{"compound": "intermetallic DyCoSn2", "space_group": "P4/nmm", "method": "r2SCAN+rVV10", "shear modulus [GPa]": 21, "Young's modulus [GPa]": 58}
{"compound": "Sb4Te3Se3", "space_group": "Cm", "method": "r2SCAN+D4", "shear modulus [GPa]": 19, "Young's modulus [GPa]": 46}
{"compound": "Cu3AsSe2S2", "space_group": "C2", "method": "r2SCAN", "shear modulus [GPa]": 30, "Young's modulus [GPa]": 80}
{"compound": "intermetallic SmFe2Al", "space_group": "Pmma", "method": "r2SCAN", "shear modulus [GPa]": 50, "Young's modulus [GPa]": 126}
{"compound": "Hf5TaN6", "space_group": "C2/m", "method": "r2SCAN", "shear modulus [GPa]": 155, "Young's modulus [GPa]": 394}
{"compound": "NbFe7Co24", "space_group": "Pm-3m", "method": "r2SCAN", "shear modulus [GPa]": 69, "Young's modulus [GPa]": 187}
{"compound": "NiPdGe2", "space_group": "Pmc21", "method": "r2SCAN", "shear modulus [GPa]": 61, "Young's modulus [GPa]": 159}
{"compound": "titanium gallium antimonide Ti10Ga3Sb3", "space_group": "P-62m", "method": "r2SCAN", "shear modulus [GPa]": 63, "Young's modulus [GPa]": 162}
{"compound": "rhenium germanide ReGe2", "space_group": "C2/m", "method": "r2SCAN", "shear modulus [GPa]": 104, "Young's modulus [GPa]": 259}
{"compound": "scandium vanadium platinum germanide Sc4V23PtGe24", "space_group": "C2", "method": "r2SCAN", "shear modulus [GPa]": 99, "Young's modulus [GPa]": 241}
{"compound": "barium lanthanum selenide BaLa3Se4", "space_group": "P6_3/mmc", "method": "r2SCAN+rVV10", "shear modulus [GPa]": 32, "Young's modulus [GPa]": 82}
{"compound": "W15RhB16", "space_group": "C2", "method": "r2SCAN", "shear modulus [GPa]": 187, "Young's modulus [GPa]": 476}